DFT results

Q: What does r²SCAN give for NaEuP₂O₇ (#14)?
A: The electron mass (at 13° from [10−1]) is 6.8 m_e and the electron mass (at 31° from the normal to the bc plane) is 13 m_e.